DFT results

orthorhombic LaRuGe2 in Pnma, no. 62 / r2SCAN / imaginary part of the dielectric constant due to interband transitions at 0.5 eV: 44 / imaginary part of the dielectric constant due to interband transitions at 0.75 eV: 44 / imaginary part of the dielectric constant due to interband transitions at 1 eV: 41 / imaginary part of the dielectric constant due to interband transitions at 1.25 eV: 28 / imaginary part of the dielectric constant due to interband transitions at 1.5 eV: 23 / imaginary part of the dielectric constant due to interband transitions at 2 eV: 18
hexagonal YMn4B in P6/mmm, no. 191 / r2SCAN / imaginary part of the dielectric constant due to interband transitions at 3 eV: 12 / imaginary part of the dielectric constant due to interband transitions at 5 eV: 6.9